Compound, Symmetry, Case, Functional, Remark, Result
amorphous Al2O3 on amorphous InGaZn4O7, -, "added S atom (bonded to 2 Zn at 2.24 to 2.26 Å, 1 Al at 2.29 Å and 1 Ga at 2.31 Å; 0.1 Å into the amorphous Al2O3 from the interface) at an O vacancy with added S (charge 0; 0.1 Å into the amorphous Al2O3 from the interface) in a stack", HSE06 ΔSCF, atoms' shifts narrowly missed their lab check; one small model of the interface; includes a wider rearrangement of the stack, "core-level S 2p3/2 binding energy (on a scale that puts the mean O 1s line of the amorphous Al2O3 at 531 eV, calibrated to one measured line of each element) 161.98 eV"
gas-phase dissociation Sn(Me-amd)2⁻ (rearranged) → Sn(Me-amd)⁻ (rearranged) + Me-amd, -, "Me-amd: N,N'-dimethylacetamidinato", ωB97M-V//ωB97X-D3(BJ), not checked against measurements; a ground state's spin is unsure; the ion is at best metastable; a dipole-bound anion wouldn't show in this basis, 0 K dissociation energy 3.01 eV
monoclinic HfO2, -, "silicon–silicon complex (Si(Hf)–Si(Hf)), charge +1, spin 1/2, about C1 symmetry, nucleus: Hf with 7 O at 2.01 to 2.27 Å, 2.27 Å from the atom with the most spin", DD-PBE0 on HSE06 geometries, the isotropic part lacks core polarization, isotropic hyperfine coupling constant of ¹⁷⁷Hf -20.6 MHz; dipolar ¹⁷⁷Hf hyperfine coupling constant T (A∥ = a_iso + 2T) -0.97 MHz
4H-SiC, -, "titanium–oxygen complex (Ti(Si)–O(C)), 4H polytype, charge -1, spin 1/2, on the hexagonal site of C and the quasi-cubic site of Si, about Cs symmetry, nucleus: C with 3 Si at 1.84 to 1.86 Å and 1 Ti at 2.30 Å, 2.3 Å from the atom with the most spin", PBEsol on HSE06 geometries, -, isotropic HFCC for ¹³C -9.61 MHz; axial component b of the carbon-13 hyperfine tensor (A∥ = a + 2b) -0.48 MHz; Voronoi spin population of the atom 0.008 electrons
gaseous As(SH), -, name: (sulfanyl)arsenic, binary-encounter-Bethe (BEB) theory on G0W0 levels//ωB97X-D3(BJ), not checked against measurements, total ionization cross section at an incident electron energy of 70 eV 8.61 Å²; total ionization cross section at an incident electron energy of 100 eV 7.87 Å²; total ionization cross section at an incident electron energy of 200 eV 5.71 Å²; total ionization cross section at an incident electron energy of 500 eV 3.12 Å²; total ionization cross section at an incident electron energy of 1000 eV 1.84 Å²
WCl5 precursor or reactant on a fluorinated hexagonal wurtzite ZnO(10-10) surface with 11.9 fluorine atoms per nm², -, "coverage 0.75 per nm², reacted: split into WOCl4 (with O from the surface, on Zn) and Cl (on Zn), 1 W-Cl bond opened", RPBE-D3//r²SCAN+rVV10, "not checked against measurements; the surface is metastable, as it has a lower form; other products may be lower", E_ads for reactive adsorption from the gas phase (negative if exothermic) -1.40 eV
amorphous In-Ga oxide (In:Ga = 1:2), -, "O atom (bonded to 1 In and 2 Ga; 2.33 Å from the defect) at an O vacancy holding two H (charge +2; as one H on metal and a hydroxyl; the missing O was bonded to 2 In and 1 Ga; nearest metals Ga at 1.9 Å, In at 2.7 Å, Ga at 3.0 Å, Ga at 3.2 Å and In at 3.4 Å)", r2SCAN, "not checked against measurements; a learned potential made the glass; without the cell's charged background, about 0.2 eV higher per unit of positive charge; with the core hole its sign may differ", O 1s BE shift (initial state only) vs. mean O BE of the defect-free film 0.19 eV; change in the atom's initial-state O 1s binding energy on introducing the defect 0.42 eV
SiH2Cl–H bond-breaking step SiH3Cl* → SiH2Cl* + H* on Ni-terminated δ-Ni2Si(100) (b < a < c) with 5.7 Cl nm⁻² preadsorbed, -, in-plane cell area 1.05 nm², harmonic transition-state theory on r²SCAN+rVV10//rev-vdW-DF2, "the same calculation in rev-vdW-DF2 missed its lab check on clean surfaces' barriers; the layer rearranges into a higher form than its reference, and a lower one may exist; the barrier may be too high, as the path starts above the reactants' lowest state", "log10(k1/s⁻¹), forward step, T = 200 °C 9.0; log10(k1/s⁻¹), forward step, T = 300 °C 9.7; log10(k1/s⁻¹), forward step, T = 400 °C 10.2"
α-cristobalite SiO2(101) surface with 4.9 single silanol groups per nm², -, "band of the rock of CH3 bonded to C (the higher in wavenumber of 2 such; one mode per cell) at the reacting site after the step O-H* + Hf(MeCp)2Me(OMe) → O-Hf(MeCp)Me(OMe)* + MeCpH, in-plane cell area of 1.6 nm²", r²SCAN+rVV10, the product may have lower forms, contribution of the assigned motion to the band 77 %
ZrHfO4, No. 2, "cadmium atom occupying a zirconium lattice site, chemically ordered alloy", DD-RSH-CAM, a further charge may be stable, highest thermodynamically stable charge state 1 e; lowest stable charge state q -2 e
gas-phase ligand-exchange reaction WO(CH3)2F2 + Al(CH3)3 → WO(CH3)3F + Al(CH3)2F, -, -, CCSD(T)//ωB97X-D3(BJ), not checked against measurements, ΔH of reaction at 298 K -63.8 kJ/mol
hexagonal GaN, -, "ruthenium atom occupying a gallium lattice site, charge -1, spin 2, about Cs symmetry, nucleus: N with 3 Ga at 1.89 to 1.91 Å and 1 Ru at 2.16 Å, 2.16 Å from the atom with the most spin", HSE06, the ground state is unsure, ¹⁴N Fermi contact hyperfine constant 5.11 MHz; ¹⁴N dipolar HFCC A_dip (A∥ = A_iso + 2A_dip) 0.80 MHz; ¹⁴N nuclear quadrupole coupling constant -0.91 MHz; quadrupolar asymmetry parameter ηQ 0.52; Voronoi spin population of the atom 0.155 electrons; PAW-sphere s spin population of the atom 0.008 electrons
"FE PbTiO3 (tetragonal, P4mm, (001) orientation) between the Ni-terminated faces of two NiAl(001) electrodes shorted together", -, "16 cation planes thick, ending in TiO2 below and PbO above, CsCl-type NiAl strained to fit the film, abrupt single-domain model, polarized toward the top interface, at the interface that the polarization points toward", r²SCAN+rVV10, not checked against measurements, area-normalised count of contacts from film lead to electrode nickel 6.6 per nm²; minimum Pb(film)–Ni(electrode) interatomic distance d_min 2.50 angstrom; mean contact distance between the film's lead and the electrode's nickel atoms 2.50 angstrom
a-InGaZnO (In:Ga:Zn = 1:1:2), -, "In atom (bonded to 5 O; 3.67 Å from the defect) at interstitial H (charge +1; as a hydroxyl; nearest metals Ga at 2.5 Å, In at 2.7 Å, Zn at 2.7 Å, Zn at 2.7 Å and Zn at 2.9 Å)", r2SCAN, "not checked against measurements; a learned potential made the glass; without the cell's charged background, about 0.2 eV higher per unit of positive charge; with the core hole its sign may differ", In 1s BE shift (initial state only) vs. mean In BE of the defect-free film 0.12 eV; change in the atom's initial-state In 1s binding energy on introducing the defect 0.01 eV
Al(CH2CHCH2)Cl2(a) → Al(CH2CHCH2)Cl(a) + Cl(a) on the Al-terminated (100) face of NiAl, -, -, harmonic transition-state theory on optB88-vdW//rev-vdW-DF2, the same calculation in rev-vdW-DF2 missed its lab check on barriers, "log10(k1/s⁻¹), forward step, T = 200 °C 12.7; log10(k1/s⁻¹), forward step, T = 300 °C 12.7; log10(k1/s⁻¹), forward step, T = 400 °C 12.7; log₁₀(k_−1/s⁻¹), reverse step, per site with θ = 1 for each reacting adsorbate, T = 300 °C 10.9; base-10 logarithm of the reactive sticking coefficient at 300 °C 0.0"
"Zn-Hf co-doped h-BN-like Al0.67Sc0.33N (8.33% Zn, 8.33% Hf of cation sites), constrained to be planar", -, "zero stress, one Al24Sc16Hf4Zn4N48 special quasirandom structure (SQS)", HSE06 on r²SCAN+rVV10 geometries, not checked against measurements, total energy difference with respect to the wurtzite phase 44.7 meV per formula unit
interstitial O in amorphous Ga-Zn oxide (Ga:Zn = 1:5), -, "at a site where it rests at charge 0 as a peroxide ion, with O bonded to Ga at 1.93 Å, Zn at 2.03 Å, Zn at 2.18 Å, and O bonded to Zn at 2.07 Å, Ga at 2.25 Å", r2SCAN, "a learned potential made the glass; not checked against measurements, and a related check on crystals missed; one site in one model; includes a lasting rearrangement of the glass", charge-state transition level (-2/0) referenced to the VBM 0.22 eV
CuAu-I ordered InGaAs2, P-4m2, "Au on Ga's site, net spin 0 μB at charge 0 and 1 μB at charge -1", DD-r²SCAN + one-dimensional multiphonon theory with HSE06 coupling, "the spin is unsure; other routes probably dominate; depends on where the coupling is taken; such values missed their lab check badly, and real capture can be far faster", "direct multiphonon electron capture cross-section at 300 K, charge state 0 1.4e-20 cm²"
reaction Si3H8* → SiH3SiH2* + SiH3* on Si-terminated CoSi2(111) precovered with 0.7 iPr-dad per nm², -, "1.49 nm² cell, iPr-dad: 1,4-diisopropyl-1,4-diazabutadiene", RPBE//rev-vdW-DF2, -, transition-state energy relative to the separately adsorbed products 2.37 eV; TS energy vs. gas-phase reactant 1.36 eV
silicon substituted on the hafnium site at the 180° domain wall on (010) in ferroelectric Pca2_1 Hf0.5Zr0.5O2, -, "tetragonal pattern not reversed, polar layers in register, cations ordered plane by plane alternating along c, biaxially strained -1% across the polar axis, charge 0, defect at (0, 0, 0) of the non-polar parent's unit cell, 53 Å² of wall per defect, wall moves with O kept in its cation tetrahedron", HSE06 on r²SCAN+rVV10 geometries, not checked against measurements; the wall slides freely from some places; an upper bound, "maximum cumulative energy rise as the domain wall passes the defect, easier direction 0.993 eV; overall activation energy for the domain wall to cross the defect, harder direction 0.993 eV"
Sn_6 on clean RuO2(110), -, most stable structure that is 3D or stands on the surface, PBEsol, the slab's magnetism may be an artefact, minimum intra-cluster Sn-Sn bond length 2.89 angstrom; closest contact with a surface O atom 2.06 angstrom; Σq_Bader over the cluster atoms 3.59 e; total Hirshfeld spin moment of the cluster 0.0 μ_B; cluster adhesion energy referenced to the unrelaxed gas-phase cluster in its supported shape (positive means bound) 10.91 eV
trigonal W2C, No. 162, chlorine trapped by the tungsten vacancy, PBEsol on rescaled r²SCAN geometries, not checked against measurements, base-10 logarithm of the number of vacancies per host atom needed to bind half of the chlorine atoms at 100 °C -54.8; base-10 logarithm of the number of vacancies per host atom needed to bind half of the chlorine atoms at 400 °C -30.6; base-10 logarithm of the number of vacancies per host atom needed to bind half of the chlorine atoms at 800 °C -19.5
gaseous MgCpH, -, name: (cyclopentadienyl)hydridomagnesium, binary-encounter-Bethe (BEB) theory on G0W0 levels//ωB97X-D3(BJ), not checked against measurements, electron kinetic energy at the ionisation cross-section peak (E_peak) 66 eV
bare C54-phase TiSi2(001), -, "C atom (bonded to 3 H and C; one of 2 alike) of intact adsorbed iPrOH, areal coverage of 0.64 per square nanometer", RPBE ΔSCF on r²SCAN+rVV10 geometries, "not checked against measurements; the thin slab distorts; the surface is metastable, as it has a lower form; the hole is probably overscreened in this small cell", "core-level C 1s binding-energy shift (relative to C bonded to 3 H and C in gaseous iPrOH, a mean over 2 such atoms, after adding the adsorbate-free surface's work function) -0.83 eV"
m-ZrO2, -, "strontium–silicon complex (Sr(Zr)–Si(Zr)), charge -1, spin 1/2, about C1 symmetry, nucleus: Zr with 7 O at 2.07 to 2.28 Å, 2.17 Å from the atom with the most spin", DD-PBE0 on HSE06 geometries, this charge is never the stable one, Voronoi spin population of the atom -0.001 electrons
Al2MgO4 spinel, -, niobium atom occupying a magnesium lattice site, r²SCAN with HSE06 band edges, less sure for a partly filled d or f shell; a charge may not be stable; the carriers may be the host's own; the host's gap may be too narrow, charge-state transition level (-2/0) referenced to the VBM 7.17 eV; charge-state transition level (-2/0) under the CBM 0.02 eV
"NH2 on the clean C(100) (2×1) surface, dimers symmetric", -, "intact molecule, surface coverage 0.99 nm^-2", HSE06-D3//r²SCAN+rVV10, the same calculation in r2SCAN+rVV10 missed its lab check, adsorption energy E_ads (negative = exothermic) -3.76 eV
a shorted capacitor of polar (Pca21) Hf0.5Zr0.5O2 (001) between RuAl(110) electrodes, -, "8 cation planes thick, ordered alloy, CsCl-type RuAl strained to fit the film, abrupt single-domain model, polarization counted from cubic fluorite, with 1 O removed for each outermost cation at its top interface, polarized toward the top interface, at the interface that the polarization points away from", r²SCAN+rVV10, not checked against measurements, "film–electrode spacing, measured from the outermost cations to the first electrode plane 2.68 angstrom; buckling of the interfacial electrode plane 0.28 angstrom; Q_Bader/A of the electrode's nearer half 3.75 e/nm²; average Bader charge per O atom in the film's outermost O layer -1.40 e; max. height of film O above the film's terminating cation layer 1.52 angstrom"
Ge dangling bond (back-bonds to two Ge and one Si) near the interface of SiO2 on strain-relaxed Si0.25Ge0.75(001), -, "0.5 Å into the Si0.25Ge0.75 from interface 2, total charge 0, reaction: Ge• + H2O → Ge-OH + H", r2SCAN, "one path at one site in one model; the bonds that change differ from those named; the released atom ends up bonded, not free; may include a change elsewhere in the stack; not checked against measurements", "energy at the top of the minimum-energy path relative to the unreacted neutral dangling bond and isolated H2O 0.83 eV; FS energy referenced to the separated reactants, neutral dangling bond and gas-phase H2O 0.05 eV"
F-covered Ge(110) with one adatom bound to each topmost Ge, -, "etch step (*Ge)GeF3 + H2O(g) → *GeH + GeF3(OH)(g) (H2O breaking the last Ge-Ge back bond; once the site has reacted with 2 F2), simulation cell of 1.36 nm²", r²SCAN+rVV10, may include the relief of strain in an etched pit; other bonds change too, equilibrium length of the product's new Ge-H bond 1.52 angstrom
Rh(CH2CHCH2)3 on Rh(111) with 3.8 preadsorbed N atoms per nm², -, in-plane cell area 1.57 nm², rev-vdW-DF2, this method missed its lab check on clean surfaces; it may split as it lands; it binds differently on the clean surface, adsorption energy difference from the bare surface (positive if weaker) 0.36 eV
otherwise clean GaN(10-10) with one Si placed in the nearest top site of like kind that is not bonded to the site, -, "reaction H* + H* → H2(g) (recombinative desorption) at two bonded surface atoms (Ga-H and N-H), A = 1.32 nm² per surface cell", r²SCAN+rVV10, -, zero-point energy correction to the activation energy -0.15 eV; change in zero-point energy on reaction to the separated products -0.24 eV